Computed values

| Compound | Space group | Case | experimental value | Method | Result |
|---|---|---|---|---|---|
| CsPbFBr2 | P4/mmm, No. 123 | -1.5% uniaxial strain parallel to [110] | - | DFT (PBE) | calculated electronic band gap 1.9 eV |
| LaCeCu2Sn2 | P-3m1 | +3% biaxial strain in the (11-20) plane | - | DFT (PBE) | out-of-plane strain normal to (11-20) -1.895 % |
| marcasite-type iron diselenide | - | - | - | DFT (PBEsol) | electron effective mass m* 1.26 m₀ |
| K2NiF4-type strontium orthotitanate | - | +2% uniaxial strain parallel to [100] | unstrained Sr2TiO4 (I4/mmm): density = 4.7 g/cm³; unstrained Sr2TiO4 (K2MgF4 type, I4/mmm): a = 3.884, c = 12.6 Å | DFT (r2SCAN) | cell parameter along the c axis 12.54 Å; density ρ 4.929 g/cm3; mean NN distance 2.111 Å; shortest O–neighbor distance in the first coordination shell 1.941 Å; maximum first-shell bond length around oxygen 1.986 Å; mean transverse strain ε_trans -0.433 % |
| InGaNAs | P3m1, No. 156 | -1.2% uniaxial strain parallel to [0001] | - | DFT (PBEsol) | calculated electronic band gap 0.0 eV |
| NaCuH2O2 | Pccm | - | - | hybrid DFT (HSE06) | calculated direct band gap 1.786 eV |
| Cd6SSe4Te | P3m1 | - | - | DFT (PBEsol) | formation enthalpy -0.5 eV/atom |
| Sc2In2AlN5 | C2/m, No. 12 | +1.5% uniaxial strain parallel to [010] | - | SCAN | calculated direct band gap 2.012 eV |
| titanium orthosilicate | P2, No. 3 | - | - | SevenNet-0+D3(BJ) (machine-learned potential) | arithmetic mean of the Voigt and Reuss shear moduli 18.36 GPa; Young's modulus E in the Hill approximation 39.72 GPa; VRH Poisson's ratio 0.082; polycrystalline longitudinal sound velocity 4.055 km s⁻¹; transverse acoustic velocity vT in polycrystalline form 2.737 km s⁻¹; θD from elastic constants 354.4 K |
| Hg3SSeTe | P3m1, No. 156 | - | - | WC | calculated electronic band gap 0.0 eV |
| Mg2GePBr3 | P4/mmm, No. 123 | - | - | PET-OMAD-S (machine-learned potential) | single-crystal elastic constant C44 21.08 GPa |
| PbSi4Ge5 | I-4m2, No. 119 | ε_biax = -2% in the (001) plane | - | DFT (PBE) | volume 23 Å³/atom |